## BaPtGa2 [R-3m]
DFT (PBEsol) results
elastic-constant Debye temperature TD: 215.4 K

## HfZn3Al3 [R-3m]
hybrid DFT (HSE06) results
elastic-constant Debye temperature TD: 381.0 K

## CaTa3O8 [Cm]
MACE-MPA-0 (machine-learned potential) results
elastic-constant Debye temperature TD: 303.7 K

## ordered Cd0.5Hg0.5VO3 [P1]
rev-vdW-DF2 results
elastic-constant Debye temperature TD: 218.7 K